DFT results

When β-phase Ga$_{2}$O$_{3}$ (C2/m) at a doping level of 1.6×10²¹ cm⁻³ (Sb substituting for 4.17% of the Ga atoms) (r2SCAN cell dimensions of the dopant-free crystal, periodic neutral dopants on 6-coordinate sites with O ligands, local point group m, spin-orbit effects excluded) is calculated with TASK on r2SCAN geometries (remark: not checked against measurements; another form is close in energy, and other methods may prefer it), the calculated mean energy of the Sb s level in the gap (above the valence band edge) is 2.67 eV, the calculated bottom of the Sb s level in the gap (above the valence band edge) is 2.48 eV, the calculated top of the Sb s level in the gap (above the valence band edge) is 2.74 eV, the filling of the Sb s level in the gap is 100 % and the share on Sb of the Sb s level in the gap is 36 %.